Simulation summary

compound  space group  system  functional  result
Pd5Cu7  C2/m  Pt substituting for Pd (next to 10 Cu and 2 Pd), 20% Pt  optPBE-vdW  density of states within about 0.4 eV of the Fermi level 0.540 states/eV per atom
Nb$_3$Co$_8$Al  P3m1  neutral Co$_{\mathrm{Nb}}$ (next to 1 Al, 12 Co and 3 Nb), periodic cell with 36 atoms  EV93  density of states within about 0.4 eV of the Fermi level 1.262 states/eV per atom; spin polarisation near the Fermi level -23.47 %; net spin moment of the cell 20.74 μB; largest spin moment on one atom 1.463 μB
HfZr$_3$GaSi  C2  -  r2SCAN+SOC  density of states within about 0.4 eV of the Fermi level 0.746 states/eV per atom; energy of mixing from Zr4GaSi and Hf4GaSi in the I422 structure 2.709 meV/atom
VRh$_6$Al  P4/mmm  -  rMS-RPBEl  density of states within about 0.4 eV of the Fermi level 0.778 states/eV per atom
CsCl-type TiRu  -  La$_{\mathrm{Ti}}$, dopant: La, 6.25%  HSE06 hybrid DFT  density of states within about 0.4 eV of the Fermi level 0.212 states/eV per atom
Nb$_{12}$Pd$_3$In  Pmmm  -  mBEEF  density of states within about 0.4 eV of the Fermi level 1.049 states/eV per atom
La$_3$Pd$_4$Zn$_4$  C2/m  Ge$_{\mathrm{Zn}}$, 1 out of 12  DFT (PBEsol)  density of states within about 0.4 eV of the Fermi level 0.547 states/eV per atom
CaPdNi$_3$B  P6/mmm  neutral V$_{\mathrm{Pd}}$, periodic cell with 36 atoms  HSE06 hybrid DFT  density of states within about 0.4 eV of the Fermi level 0.294 states/eV per atom